Relaxed structures from a DFT study of Ti on B's site at the coherent twin boundary on (111) in BAs (F-43m); a rotation twin

They can include metastable forms, forms that only their symmetry keeps from distorting, and reference structures, such as a clean host or a free molecule. Many lattices were held, and may come from another functional. Learned potentials proposed many of the starting structures, and made any amorphous part.

A periodic cell with the fault and a point defect at one site (144 As, 143 B and 1 Ti atoms, charge +1), relaxed in r2SCAN:
288
Lattice="10.1538 -5.8623 0 0 11.7246 0 0 0 33.2042" pbc="T T T"
As 3.381 -0.271 1.944
As 1.456 3.065 1.945
As 5.308 3.066 1.943
As 8.42 -2.925 2.047
As 6.772 -0.005 2.043
As 10.125 0.029 2.047
As 8.497 2.938 2.047
As 3.381 5.869 2.043
As 6.792 5.891 2.047
As 10.144 5.858 2.043
As 1.676 8.755 2.047
As 5.088 8.755 2.048
B 8.457 -0.977 2.749
B 8.46 4.885 2.749
B 3.382 7.814 2.749
B 10.081 -3.916 2.753
B 5.115 -1.035 2.753
B 6.836 1.946 2.753
Ti 3.383 1.953 2.767
B 10.15 1.953 2.753
B 1.661 4.949 2.753
B 5.102 4.949 2.753
B 6.766 7.815 2.753
B 1.647 10.69 2.753
As 10.14 -3.905 4.833
As 5.075 -0.99 4.833
As 8.455 -0.977 4.825
As 6.777 1.957 4.833
As 10.151 1.953 4.829
As 1.679 4.891 4.833
As 5.084 4.891 4.834
As 8.462 4.886 4.825
As 3.381 7.811 4.825
As 6.766 7.815 4.829
As 1.688 10.734 4.833
As 3.381 1.953 5.135
B 6.769 -1.958 5.525
B 10.145 -1.952 5.523
B 8.463 0.974 5.524
B 6.772 3.91 5.523
B 10.148 3.904 5.524
B 1.688 6.842 5.525
B 5.075 6.842 5.525
B 8.454 6.837 5.524
B 3.382 9.763 5.523
B 1.641 0.948 5.579
B 5.121 0.948 5.579
B 3.382 3.962 5.579
As 6.77 -1.958 7.599
As 10.149 -1.954 7.597
As 1.663 0.96 7.639
As 5.1 0.96 7.639
As 8.462 0.974 7.599
As 3.382 3.936 7.639
As 6.769 3.908 7.597
As 10.148 3.904 7.599
As 1.689 6.842 7.599
As 5.074 6.842 7.599
As 8.455 6.836 7.599
As 3.382 9.766 7.597
B 5.077 -2.931 8.288
B 8.459 -2.936 8.287
B 3.382 -0.007 8.293
B 6.786 -0.013 8.311
B 1.685 2.932 8.294
B 5.079 2.932 8.294
B 8.459 2.927 8.288
B 10.132 5.849 8.311
B 0 5.862 8.288
B 3.382 5.883 8.311
B 6.764 5.862 8.288
B 1.688 8.794 8.287
As 5.076 -2.932 10.382
As 8.46 -2.935 10.381
As 3.383 -0.004 10.387
As 6.776 -0.007 10.395
As 1.688 2.931 10.387
As 5.077 2.93 10.387
As 8.459 2.928 10.382
As 0 5.861 10.382
As 3.383 5.87 10.395
As 6.765 5.861 10.382
As 10.143 5.856 10.395
As 1.689 8.793 10.381
B 6.769 -1.96 11.079
B 10.15 -1.955 11.075
B 1.688 0.974 11.075
B 5.077 0.974 11.076
B 8.464 0.975 11.079
B 3.382 3.909 11.076
B 6.768 3.907 11.075
B 10.15 3.902 11.079
B 1.688 6.841 11.079
B 5.077 6.841 11.079
B 8.455 6.838 11.079
B 3.382 9.767 11.075
As 6.768 -1.957 13.145
As 10.152 -1.955 13.142
As 1.691 0.975 13.143
As 5.076 0.975 13.143
As 8.462 0.976 13.145
As 3.383 3.907 13.143
As 6.769 3.907 13.142
As 10.152 3.905 13.145
As 1.69 6.839 13.145
As 5.077 6.839 13.145
As 8.458 6.838 13.145
As 3.384 9.768 13.142
B 10.152 -3.91 13.829
B 5.076 -0.979 13.829
B 8.46 -0.979 13.83
B 3.383 1.952 13.828
B 6.768 1.953 13.829
B 10.153 1.952 13.833
B 1.691 4.884 13.829
B 5.076 4.884 13.829
B 8.46 4.884 13.83
B 3.383 7.815 13.83
B 6.768 7.815 13.833
B 1.691 10.746 13.829
As 6.769 -3.909 15.901
As 1.692 -0.978 15.899
As 5.077 -0.978 15.899
As 8.461 -0.978 15.899
As 0 1.953 15.899
As 3.385 1.953 15.898
As 6.769 1.953 15.899
As 1.692 4.884 15.899
As 5.077 4.884 15.899
As 8.461 4.884 15.899
As 0 7.815 15.901
As 3.385 7.815 15.9
B 5.077 -2.932 16.586
B 8.462 -2.932 16.586
B 0 -0.001 16.585
B 3.384 -0.001 16.586
B 6.769 -0.001 16.586
B 1.692 2.93 16.585
B 5.077 2.93 16.585
B 8.461 2.93 16.586
B 0 5.861 16.586
B 3.384 5.861 16.586
B 6.769 5.861 16.586
B 1.692 8.793 16.587
As 5.077 -2.932 18.656
As 8.462 -2.932 18.656
As 0.001 0 18.655
As 3.385 0 18.655
As 6.77 -0.001 18.655
As 1.693 2.93 18.655
As 5.077 2.93 18.655
As 8.462 2.931 18.656
As 0 5.862 18.656
As 3.385 5.862 18.655
As 6.77 5.862 18.656
As 1.693 8.793 18.656
B 8.462 -4.886 19.343
B 3.385 -1.955 19.343
B 6.77 -1.955 19.343
B 1.693 0.976 19.343
B 5.077 0.976 19.343
B 8.462 0.976 19.343
B 0.001 3.907 19.343
B 3.385 3.907 19.343
B 6.769 3.907 19.343
B 1.693 6.839 19.343
B 5.077 6.839 19.343
B 0 9.77 19.343
As 8.462 -4.886 21.412
As 3.385 -1.954 21.412
As 6.77 -1.954 21.412
As 1.693 0.977 21.412
As 5.078 0.977 21.412
As 8.462 0.977 21.412
As 0.001 3.908 21.412
As 3.385 3.908 21.412
As 6.77 3.908 21.412
As 1.693 6.839 21.412
As 5.078 6.839 21.412
As 0.001 9.77 21.412
B 6.77 -3.909 22.099
B 1.693 -0.978 22.099
B 5.077 -0.978 22.1
B 8.462 -0.977 22.099
B 0.001 1.954 22.099
B 3.385 1.954 22.1
B 6.77 1.954 22.099
B 1.693 4.885 22.1
B 5.078 4.885 22.099
B 8.462 4.885 22.1
B 0.001 7.816 22.099
B 3.385 7.816 22.099
As 6.77 -3.908 24.167
As 1.694 -0.977 24.167
As 5.077 -0.977 24.167
As 8.462 -0.977 24.167
As 0.001 1.955 24.167
As 3.385 1.954 24.168
As 6.77 1.955 24.167
As 1.693 4.885 24.167
As 5.078 4.885 24.167
As 8.462 4.885 24.167
As 0.001 7.816 24.167
As 3.385 7.816 24.167
B 5.078 -2.932 24.857
B 8.462 -2.931 24.857
B 0.002 0 24.854
B 3.385 0 24.858
B 6.769 0 24.854
B 1.693 2.931 24.858
B 5.077 2.931 24.858
B 8.463 2.931 24.857
B 0 5.863 24.857
B 3.385 5.861 24.854
B 6.77 5.863 24.857
B 1.693 8.793 24.857
As 8.46 -2.931 26.948
As 0.002 0.001 26.943
As 3.384 0 26.949
As 6.767 0.001 26.943
As 10.152 0 26.948
As 1.692 2.931 26.949
As 5.077 2.931 26.95
As 8.462 2.931 26.948
As 3.384 5.859 26.943
As 6.77 5.863 26.948
As 1.692 8.792 26.948
As 5.077 8.792 26.948
B 6.769 -3.909 27.645
B 5.077 -0.978 27.641
B 8.456 -0.975 27.637
B -0.001 1.954 27.641
B 3.384 1.954 27.646
B 6.77 1.954 27.641
B 1.692 4.886 27.641
B 5.077 4.886 27.641
B 8.466 4.888 27.636
B 0 7.816 27.645
B 3.384 7.81 27.637
B 1.692 10.747 27.641
As 10.149 -3.907 29.706
As 5.076 -0.981 29.706
As 8.45 -0.972 29.699
As 3.383 1.954 29.713
As 6.77 1.955 29.706
As 10.152 1.954 29.712
As 1.688 4.887 29.706
As 5.078 4.886 29.706
As 8.47 4.89 29.699
As 3.383 7.804 29.699
As 6.768 7.816 29.712
As 1.691 10.744 29.706
B 8.461 -4.884 30.402
B 6.766 -1.954 30.402
B 10.138 -1.946 30.377
B 1.688 0.975 30.397
B 5.078 0.975 30.398
B 8.459 0.978 30.402
B 3.383 3.911 30.397
B 6.782 3.916 30.376
B 1.69 6.837 30.402
B 5.076 6.837 30.402
B 0 9.77 30.402
B 3.383 9.754 30.376
As 10.123 -1.939 32.436
As 6.794 3.924 32.435
As 3.382 9.738 32.436
As 8.46 -4.883 32.475
As 6.763 -1.956 32.475
As 1.68 0.971 32.467
As 5.084 0.97 32.467
As 8.458 0.979 32.475
As 3.382 3.919 32.467
As 1.687 6.836 32.475
As 5.076 6.836 32.475
As 0.001 9.769 32.475
B 3.382 -0.037 33.101
B 1.659 2.948 33.102
B 5.105 2.948 33.101
B 8.454 -2.931 33.171
B 6.771 -0.003 33.173
B 10.148 0.003 33.171
B 8.464 2.932 33.17
B 3.382 5.866 33.173
B 6.77 5.866 33.17
B 10.147 5.859 33.172
B 1.688 8.788 33.171
B 5.076 8.788 33.171

A periodic cell with the fault and a point defect at one site (144 As, 143 B and 1 Ti atoms, charge +1), relaxed in r2SCAN:
288
Lattice="10.1538 -5.8623 0 0 11.7246 0 0 0 33.2042" pbc="T T T"
B 5.072 -2.929 -0.002
B 8.412 -2.824 0.014
B 3.502 -0.011 0.015
B 6.769 0 0.002
B 8.393 2.835 0.015
B 5.082 2.933 -0.002
B 1.742 3.038 0.015
B 0 5.858 -0.003
B 3.385 5.862 0.002
B 6.653 5.851 0.014
B 1.761 8.697 0.015
As 0 0 1.864
As 5.075 -2.93 2.07
As 8.455 -2.919 2.074
As 3.399 -0.001 2.074
As 6.769 0 2.072
As 1.699 2.944 2.074
As 5.079 2.932 2.07
As 8.454 2.919 2.074
As 0 5.86 2.069
As 3.385 5.862 2.072
As 6.756 5.862 2.074
As 1.7 8.782 2.074
B 1.674 -0.966 2.697
B 0 1.932 2.696
B 8.481 4.897 2.696
B 6.766 -3.906 2.755
B 5.083 -0.979 2.764
B 8.461 -0.97 2.764
B 6.764 1.95 2.764
B 3.389 1.957 2.755
B 1.694 4.892 2.764
B 5.071 4.883 2.764
B 0 7.812 2.755
B 3.39 7.812 2.764
As 6.769 -3.908 4.826
As 1.682 -0.971 4.789
As 5.078 -0.977 4.831
As 8.462 -0.975 4.831
As 0 1.943 4.789
As 3.385 1.955 4.826
As 6.768 1.954 4.831
As 1.693 4.887 4.831
As 5.076 4.885 4.831
As 8.472 4.892 4.789
As 0 7.817 4.826
As 3.386 7.816 4.831
B 8.466 -4.887 5.497
B 6.77 -1.954 5.517
B 3.377 -1.949 5.501
B 1.688 0.976 5.497
B 5.076 0.977 5.517
B 8.462 0.979 5.516
B 0 3.9 5.501
B 3.384 3.908 5.517
B 6.778 3.913 5.501
B 1.692 6.841 5.516
B 5.079 6.84 5.517
B 0 9.776 5.498
As 8.464 -4.886 7.574
As 3.38 -1.95 7.577
As 6.769 -1.954 7.585
As 1.69 0.977 7.574
As 5.077 0.978 7.585
As 8.462 0.978 7.585
As 0 3.903 7.576
As 3.385 3.909 7.585
As 6.775 3.912 7.576
As 1.692 6.841 7.585
As 5.078 6.841 7.585
As 0 9.775 7.574
B 5.074 -2.928 8.27
B 8.462 -2.933 8.269
B 0 0.001 8.268
B 3.382 0.002 8.27
B 6.77 0.001 8.273
B 1.692 2.93 8.269
B 5.08 2.934 8.27
B 8.464 2.934 8.269
B 0 5.86 8.27
B 3.385 5.863 8.273
B 6.773 5.864 8.27
B 1.69 8.797 8.269
As 5.075 -2.929 10.365
As 8.462 -2.931 10.364
As 0 0.002 10.364
As 3.384 0.002 10.364
As 6.77 0.001 10.366
As 1.692 2.931 10.364
As 5.079 2.933 10.365
As 8.463 2.934 10.364
As 0 5.861 10.364
As 3.385 5.863 10.366
As 6.771 5.864 10.364
As 1.692 8.796 10.364
B 8.462 -4.884 11.059
B 3.384 -1.952 11.06
B 6.769 -1.954 11.059
B 1.692 0.978 11.059
B 5.077 0.979 11.059
B 8.462 0.979 11.058
B 0 3.908 11.06
B 3.385 3.909 11.059
B 6.771 3.91 11.06
B 1.692 6.841 11.059
B 5.077 6.841 11.059
B 0 9.772 11.059
As 8.462 -4.884 13.129
As 3.385 -1.953 13.13
As 6.77 -1.954 13.128
As 1.693 0.978 13.129
As 5.077 0.978 13.129
As 8.462 0.979 13.128
As 0 3.909 13.129
As 3.385 3.909 13.128
As 6.77 3.91 13.129
As 1.692 6.841 13.128
As 5.078 6.84 13.129
As 0.001 9.772 13.129
B 6.769 -3.908 13.819
B 1.692 -0.976 13.819
B 5.078 -0.976 13.818
B 8.462 -0.976 13.818
B 0 1.955 13.819
B 3.385 1.955 13.819
B 6.77 1.955 13.818
B 1.693 4.886 13.818
B 5.077 4.886 13.818
B 8.462 4.886 13.819
B 0 7.818 13.818
B 3.385 7.817 13.818
As 6.77 -3.907 15.891
As 1.693 -0.976 15.891
As 5.078 -0.976 15.891
As 8.462 -0.976 15.891
As 0 1.955 15.891
As 3.385 1.955 15.891
As 6.77 1.955 15.891
As 1.693 4.886 15.891
As 5.077 4.886 15.891
As 8.462 4.886 15.891
As 0.001 7.818 15.891
As 3.385 7.818 15.891
B 5.077 -2.93 16.581
B 8.462 -2.93 16.581
B 0 0.001 16.582
B 3.385 0.001 16.581
B 6.77 0.001 16.581
B 1.692 2.932 16.581
B 5.077 2.932 16.581
B 8.462 2.932 16.582
B 0 5.864 16.581
B 3.385 5.863 16.581
B 6.769 5.863 16.582
B 1.693 8.794 16.582
As 5.078 -2.931 18.654
As 8.462 -2.931 18.654
As 0 0.001 18.655
As 3.385 0 18.654
As 6.77 0.001 18.655
As 1.693 2.932 18.654
As 5.077 2.932 18.654
As 8.462 2.932 18.655
As 0.001 5.863 18.654
As 3.385 5.863 18.655
As 6.77 5.863 18.654
As 1.693 8.794 18.655
B 8.462 -4.885 19.345
B 3.385 -1.954 19.345
B 6.77 -1.954 19.345
B 1.693 0.978 19.345
B 5.077 0.978 19.345
B 8.462 0.978 19.345
B 0 3.909 19.345
B 3.385 3.908 19.345
B 6.769 3.909 19.345
B 1.692 6.84 19.345
B 5.077 6.84 19.345
B 0 9.771 19.345
As 8.462 -4.885 21.417
As 3.385 -1.954 21.418
As 6.77 -1.954 21.418
As 1.693 0.977 21.417
As 5.078 0.978 21.418
As 8.462 0.977 21.418
As 0.001 3.908 21.418
As 3.385 3.908 21.418
As 6.77 3.909 21.418
As 1.693 6.839 21.418
As 5.078 6.84 21.418
As 0.001 9.771 21.418
B 6.77 -3.908 22.109
B 1.692 -0.977 22.108
B 5.077 -0.977 22.108
B 8.462 -0.978 22.108
B 0 1.953 22.108
B 3.385 1.954 22.109
B 6.77 1.954 22.108
B 1.693 4.885 22.108
B 5.078 4.886 22.109
B 8.462 4.886 22.108
B 0 7.817 22.109
B 3.384 7.817 22.109
As 6.77 -3.909 24.181
As 1.692 -0.977 24.18
As 5.077 -0.977 24.18
As 8.462 -0.978 24.18
As 0.001 1.953 24.18
As 3.385 1.953 24.181
As 6.771 1.954 24.18
As 1.693 4.884 24.18
As 5.078 4.886 24.18
As 8.463 4.885 24.18
As 0 7.816 24.181
As 3.384 7.816 24.18
B 5.076 -2.931 24.87
B 8.464 -2.933 24.873
B 0.001 -0.001 24.875
B 3.383 -0.002 24.873
B 6.77 -0.001 24.872
B 1.691 2.929 24.873
B 5.078 2.931 24.87
B 8.462 2.933 24.873
B 0 5.86 24.87
B 3.385 5.862 24.872
B 6.772 5.861 24.874
B 1.692 8.795 24.873
As 5.072 -2.929 26.962
As 8.462 -2.932 26.969
As 0.001 -0.001 26.972
As 3.385 0 26.969
As 6.77 0 26.965
As 1.694 2.93 26.969
As 5.083 2.934 26.962
As 8.463 2.93 26.969
As 0 5.856 26.962
As 3.385 5.862 26.965
As 6.77 5.863 26.97
As 1.692 8.792 26.969
B 6.764 -3.905 27.656
B 1.688 -0.975 27.67
B 5.076 -0.977 27.663
B 8.462 -0.979 27.662
B 0.001 1.948 27.67
B 3.391 1.957 27.656
B 6.771 1.954 27.663
B 1.693 4.883 27.663
B 5.079 4.886 27.663
B 8.467 4.888 27.67
B 0 7.809 27.657
B 3.384 7.817 27.663
As 6.748 -3.897 29.719
As 5.078 -0.975 29.729
As 8.459 -0.978 29.729
As 3.406 1.966 29.719
As 6.771 1.952 29.73
As 1.696 4.884 29.729
As 5.077 4.887 29.729
As 0 7.792 29.719
As 3.383 7.814 29.729
As 1.708 -0.987 29.754
As 0 1.973 29.753
As 8.446 4.876 29.754
B 8.429 -4.866 30.437
B 3.398 -1.962 30.437
B 6.766 -1.946 30.428
B 1.725 0.996 30.437
B 5.086 0.976 30.429
B 8.457 0.97 30.429
B 0.001 3.923 30.437
B 3.389 3.916 30.429
B 6.757 3.901 30.437
B 1.698 6.832 30.429
B 5.069 6.838 30.429
B 0 9.733 30.437
Ti 0 0 32.27
As 8.155 -4.708 32.521
As 3.391 -1.958 32.504
As 6.729 -1.908 32.501
As 8.442 0.919 32.501
As 5.137 0.988 32.502
As 2 1.154 32.521
As 0 3.916 32.504
As 6.763 3.904 32.504
As 3.425 3.954 32.501
As 1.713 6.781 32.501
As 5.018 6.851 32.502
As 0 9.416 32.522

A periodic cell with the fault and a point defect at one site (144 As, 143 B and 1 Ti atoms, charge +1), relaxed in r2SCAN:
288
Lattice="10.1538 -5.8623 0 0 11.7246 0 0 0 33.2042" pbc="T T T"
Ti 9.409 5.431 0.295
As 5.093 -2.917 2.059
As 8.473 -2.908 2.067
As 3.414 0.008 2.068
As 6.786 0.017 2.059
As 5.093 2.94 2.057
As 8.503 2.936 2.06
As 1.714 2.951 2.068
As 0.02 5.868 2.059
As 3.408 5.868 2.059
As 6.794 5.895 2.06
As 1.718 8.791 2.066
As 0.136 0.078 2.39
B 6.788 -3.882 2.759
B 1.793 -1.004 2.844
B 5.103 -0.964 2.761
B 8.479 -0.957 2.759
B 3.402 1.964 2.76
B 6.784 1.973 2.751
B 0.027 2.054 2.844
B 1.717 4.901 2.761
B 5.101 4.889 2.751
B 8.497 4.906 2.784
B 0.032 7.819 2.759
B 3.412 7.821 2.759
As 6.79 -3.892 4.834
As 5.103 -0.966 4.837
As 8.482 -0.958 4.836
As 3.408 1.968 4.833
As 6.793 1.97 4.829
As 1.715 4.903 4.836
As 5.102 4.898 4.829
As 0.024 7.826 4.834
As 3.411 7.825 4.837
As 1.751 -0.986 4.895
As 0.022 2.01 4.895
As 8.48 4.896 4.858
B 8.481 -4.864 5.531
B 6.794 -1.939 5.525
B 1.72 0.993 5.536
B 5.1 0.99 5.52
B 8.482 0.994 5.522
B 3.407 3.922 5.52
B 6.786 3.919 5.529
B 5.101 6.85 5.522
B 1.718 6.854 5.525
B 0.028 9.777 5.531
B 3.433 -1.956 5.557
B 0.022 3.952 5.557
As 8.478 -4.873 7.601
As 3.416 -1.95 7.614
As 6.79 -1.943 7.597
As 1.714 0.99 7.604
As 5.098 0.989 7.593
As 8.48 0.991 7.595
As 0.019 3.935 7.614
As 3.405 3.921 7.593
As 6.786 3.919 7.599
As 5.097 6.85 7.595
As 1.712 6.852 7.597
As 0.018 9.78 7.601
B 5.104 -2.924 8.295
B 8.481 -2.916 8.288
B 0.018 0.012 8.285
B 3.408 0.01 8.288
B 6.788 0.012 8.284
B 1.712 2.947 8.288
B 5.094 2.942 8.285
B 8.478 2.942 8.287
B 0.018 5.883 8.295
B 3.404 5.874 8.284
B 6.786 5.873 8.287
B 1.714 8.804 8.288
As 5.095 -2.924 10.383
As 8.476 -2.921 10.379
As 0.014 0.01 10.377
As 3.401 0.01 10.379
As 6.784 0.01 10.377
As 1.708 2.942 10.379
As 5.091 2.94 10.377
As 8.475 2.941 10.378
As 0.014 5.876 10.383
As 3.399 5.872 10.377
As 6.782 5.871 10.378
As 1.707 8.803 10.379
B 8.474 -4.876 11.07
B 3.399 -1.945 11.07
B 6.784 -1.945 11.072
B 1.706 0.986 11.069
B 5.091 0.986 11.07
B 8.474 0.987 11.072
B 0.014 3.919 11.07
B 3.399 3.918 11.07
B 6.782 3.917 11.07
B 1.707 6.849 11.072
B 5.09 6.847 11.072
B 0.013 9.78 11.07
As 8.471 -4.879 13.137
As 3.394 -1.947 13.137
As 6.779 -1.947 13.138
As 1.702 0.984 13.136
As 5.087 0.984 13.137
As 8.47 0.984 13.138
As 0.009 3.916 13.137
As 3.394 3.915 13.137
As 6.778 3.915 13.137
As 1.702 6.847 13.138
As 5.086 6.845 13.138
As 0.009 9.777 13.137
B 6.777 -3.902 13.824
B 1.701 -0.971 13.823
B 5.085 -0.971 13.824
B 8.47 -0.97 13.824
B 0.008 1.96 13.823
B 3.393 1.96 13.823
B 6.777 1.961 13.824
B 1.701 4.892 13.824
B 5.085 4.891 13.824
B 8.47 4.892 13.823
B 0.008 7.823 13.823
B 3.393 7.823 13.824
As 6.773 -3.905 15.893
As 1.697 -0.973 15.893
As 5.081 -0.973 15.893
As 8.466 -0.974 15.893
As 0.004 1.958 15.893
As 3.389 1.958 15.893
As 6.773 1.958 15.893
As 1.696 4.889 15.893
As 5.081 4.889 15.894
As 8.466 4.889 15.893
As 0.004 7.82 15.893
As 3.389 7.82 15.893
B 5.08 -2.928 16.581
B 8.465 -2.928 16.58
B 0.003 0.003 16.58
B 3.388 0.003 16.58
B 6.772 0.003 16.58
B 1.695 2.934 16.58
B 5.08 2.934 16.58
B 8.465 2.934 16.58
B 0.003 5.865 16.58
B 3.388 5.865 16.581
B 6.773 5.865 16.581
B 1.695 8.797 16.58
As 8.461 -2.931 18.65
As 3.384 0 18.65
As 6.768 0 18.65
As 10.153 0 18.65
As 1.691 2.931 18.65
As 5.076 2.931 18.65
As 1.691 8.794 18.65
As 5.076 -2.931 18.65
As -0.001 0 18.65
As 8.461 2.931 18.65
As 3.384 5.862 18.65
As 6.768 5.862 18.65
B 6.767 -1.955 19.337
B 10.152 -1.955 19.337
B 1.691 0.976 19.338
B 5.075 0.977 19.337
B 8.459 0.977 19.338
B 3.383 3.907 19.337
B 6.767 3.907 19.338
B 10.152 3.907 19.338
B 1.69 6.838 19.337
B 5.075 6.838 19.338
B 8.46 6.839 19.338
B 3.382 9.77 19.338
As 6.762 -1.958 21.406
As 10.148 -1.958 21.407
As 1.686 0.974 21.407
As 5.071 0.975 21.406
As 8.454 0.974 21.407
As 3.379 3.904 21.406
As 6.763 3.905 21.408
As 10.148 3.905 21.407
As 1.686 6.835 21.406
As 5.07 6.835 21.407
As 8.455 6.836 21.407
As 3.378 9.767 21.407
B 10.147 -3.912 22.095
B 5.07 -0.979 22.093
B 8.453 -0.982 22.092
B 10.147 1.949 22.095
B 3.378 1.95 22.095
B 6.761 1.95 22.096
B 1.687 4.88 22.093
B 5.07 4.88 22.096
B 8.455 4.881 22.095
B 3.377 7.811 22.093
B 6.762 7.812 22.095
B 1.685 10.744 22.095
As 10.144 -3.915 24.163
As 5.066 -0.98 24.16
As 8.45 -0.985 24.159
As 3.374 1.947 24.164
As 6.756 1.948 24.166
As 10.143 1.945 24.163
As 1.684 4.877 24.16
As 5.065 4.876 24.166
As 8.451 4.879 24.164
As 3.372 7.809 24.159
As 6.756 7.81 24.162
As 1.682 10.741 24.163
B 10.143 -0.015 24.843
B 5.06 8.791 24.844
B 8.45 -2.938 24.85
B 3.374 -0.006 24.854
B 6.758 -0.007 24.854
B 1.683 2.923 24.853
B 5.063 2.922 24.861
B 8.448 2.923 24.852
B 3.373 5.855 24.855
B 6.756 5.854 24.852
B 10.143 5.855 24.854
B 1.681 8.786 24.85
As 8.442 -2.939 26.941
As 3.371 -0.007 26.946
As 6.754 -0.009 26.948
As 10.141 -0.026 26.929
As 1.68 2.921 26.945
As 8.444 2.917 26.942
As 3.37 5.852 26.948
As 6.749 5.853 26.942
As 10.142 5.854 26.946
As 1.677 8.779 26.941
As 5.049 8.793 26.929
As 5.056 2.918 26.958
B 10.14 -3.913 27.635
B 5.061 -0.983 27.643
B 8.446 -0.988 27.641
B 6.752 1.944 27.647
B 10.138 1.921 27.607
B 1.68 4.872 27.643
B 5.06 4.873 27.647
B 8.447 4.876 27.634
B 3.369 7.807 27.641
B 6.734 7.818 27.607
B 1.682 10.737 27.635
B 3.36 1.939 27.66
As 10.142 -3.91 29.701
As 5.058 -0.979 29.713
As 8.446 -0.989 29.712
As 3.346 1.93 29.739
As 6.748 1.942 29.717
As 10.139 1.9 29.656
As 1.682 4.868 29.713
As 5.056 4.871 29.717
As 8.445 4.875 29.698
As 3.368 7.806 29.712
As 6.715 7.829 29.656
As 1.687 10.736 29.701
B 8.41 6.867 30.295
B 0 9.711 30.295
B 6.749 -1.953 30.403
B 10.14 -1.959 30.409
B 5.05 0.971 30.419
B 8.444 0.966 30.402
B 3.367 3.886 30.419
B 6.759 3.901 30.395
B 1.684 6.819 30.403
B 5.059 6.828 30.402
B 3.374 9.759 30.41
B 1.642 0.946 30.453
As 8.269 -4.647 32.311
As 0.111 9.483 32.311
As 6.73 -1.901 32.485
As 5.033 0.982 32.494
As 8.442 0.955 32.481
As 0 3.916 32.486
As 3.367 3.866 32.494
As 6.77 3.908 32.464
As 1.719 6.778 32.485
As 5.049 6.832 32.481
As 3.392 9.764 32.486
As 1.527 0.88 32.558
B 5.078 -2.933 33.188
B 8.425 -2.819 33.19
B 3.325 -0.007 33.197
B 6.729 0.027 33.188
B 1.657 2.882 33.197
B 5.07 2.926 33.19
B 8.476 2.907 33.163
B 3.389 5.812 33.188
B 0 5.863 33.188
B 6.756 5.886 33.163
B 1.772 8.704 33.19
